{"formula": "trigonal Y3AsS2", "sg": "P-3m1", "xc": "DFT-PBEsol", "density of states within about 0.2 eV of the Fermi level [states/eV per atom]": 0.365, "shear modulus (Hill average) [GPa]": 55.45, "Young's modulus (Hill average) [GPa]": 139.2, "elastic constant C11 [GPa]": 164.7, "elastic constant C12 [GPa]": 50.30, "elastic constant C13 [GPa]": 70.21}
{"formula": "Y2PtAg", "sg": "Fm-3m", "xc": "DFT (r2SCAN)", "density of states within about 0.2 eV of the Fermi level [states/eV per atom]": 0.609, "mean Fermi velocity [10⁵ m/s]": 5.747, "Drude plasma energy (mean over directions) [eV]": 5.258, "resistivity times mean free path, ρλ (mean over directions) [10⁻¹⁶ Ω m²]": 11.32}
{"formula": "zinc-blende Sn0.5Ge0.5", "case": "-2.25% equibiaxial strain in (110), other strain components zero", "xc": "DFT-PBEsol", "density of states within about 0.2 eV of the Fermi level [states/eV per atom]": 0.034, "energy relative to the unstrained cell [meV/atom]": 12.88, "mean in-plane stress, positive in tension [GPa]": -3.211}
{"formula": "trigonal V2Ta2CN", "sg": "P3m1", "xc": "SOGGA", "density of states within about 0.2 eV of the Fermi level [states/eV per atom]": 0.430}
{"formula": "tetragonal Zr2MgGe", "sg": "P4/mmm", "xc": "hybrid DFT (HSE06)", "density of states within about 0.2 eV of the Fermi level [states/eV per atom]": 0.652, "mean Fermi velocity [10⁵ m/s]": 4.343, "shear modulus (Hill average) [GPa]": 48.50, "Young's modulus (Hill average) [GPa]": 124.9, "elastic constant C11 [GPa]": 139.1, "elastic constant C12 [GPa]": 77.58}
{"formula": "NbWGe2Si2", "sg": "P4mm", "xc": "rev-vdW-DF2", "density of states within about 0.2 eV of the Fermi level [states/eV per atom]": 0.257}
{"formula": "RuO2", "sg": "P42/mnm", "case": "+3% biaxial strain in the (110) plane", "xc": "MS1", "density of states within about 0.2 eV of the Fermi level [states/eV per atom]": 0.424, "energy relative to the unstrained cell [meV/atom]": 35.67, "mean in-plane stress, positive in tension [GPa]": 17.68}
{"formula": "orthorhombic BiCoTe", "sg": "Pmn2_1", "xc": "hybrid DFT (HSE06)", "density of states within about 0.2 eV of the Fermi level [states/eV per atom]": 0.217}
{"formula": "Sn2TiTe6", "sg": "C2/m", "xc": "LDA (VWN)", "density of states within about 0.2 eV of the Fermi level [states/eV per atom]": 0.690}
{"formula": "In3GaN3Sb", "sg": "R3m", "xc": "HISS", "density of states within about 0.2 eV of the Fermi level [states/eV per atom]": 0.141}
{"formula": "cubic CuNiTe", "sg": "F-43m", "case": "at p = 20 GPa", "xc": "DFT (LDA)", "density of states within about 0.2 eV of the Fermi level [states/eV per atom]": 0.394, "mean Fermi velocity [10⁵ m/s]": 7.583}
{"formula": "tetragonal RhZrHf2", "sg": "P4/mmm", "xc": "DFT (r2SCAN)", "density of states within about 0.2 eV of the Fermi level [states/eV per atom]": 0.908, "shear modulus (Hill average) [GPa]": 53.30, "Young's modulus (Hill average) [GPa]": 140.9, "elastic constant C11 [GPa]": 204.1, "elastic constant C12 [GPa]": 114.7, "elastic constant C13 [GPa]": 95.66}